We ran r²SCAN on copper-site platinum (Pt_Cu) in Cu₂SrO₂ (space group I4₁/amd) (sublattice concentration 1/12) and found that its net spin magnetization integrated over the cell is 1 μ_B and its largest atomic spin magnetic moment is 0.216 μ_B.